Calculated properties

HSE06 predicts that the (100) surface of NaCoF3 (space group Pnma) (8.4 Å film) (remark: not the ground state) has an average nearest-neighbor distance ⟨dNN⟩ of 2.033 Å, a z_max − z_min of the slab's atomic positions of 7.554 Å and a shortest interatomic contact of 1.905 Å. PBEsol gives SrGaTaO₅(0 1 0) surface (space group C2/c) (9.2 Å thick film) a surface energy per unit area of 2.19 J/m2. r2SCAN gives a neutral Ag vacancy in Ca2AgAl7 (space group P4mm) (40-atom cell, from the pure elements) a formation energy E_f of 1.42 eV. OFR2 predicts that the point defect Ta_W in VWCr₂ (space group P4/mmm) (site fraction 1/8) has an average DOS within approximately ±0.4 eV of the Fermi level of 0.670 states/eV per atom. TASK gives Nb substituting for W in WN2 (space group Fd-3m) (1 in 8) (remark: doubtful) a net μ_spin per cell of 0.183 Bohr magnetons and a maximum local spin moment of 0.020 Bohr magnetons. HSE06 gives Cr substituting for Si (site 1 of 2) in Pt2Si (space group P-62m) (11.1% Cr) an average DOS within approximately ±0.4 eV of the Fermi level of 0.209 states/eV per atom, an electron spin polarization in an energy window around EF of 9.87 %, a net μ_spin per cell of 3.2 Bohr magnetons and a maximum local spin moment of 3.114 Bohr magnetons. PBEsol predicts that Na₅Cl₄Br (space group C2/m) has a θD^el of 283.5 K. MACE-MPA-0 (machine-learned potential) gives the neutral point defect Oᵢ in In₅Ga₃P₈ (space group Cm) (supercell size: 32 atoms, reference: pure elements) a formation energy E_f of -1.78 eV.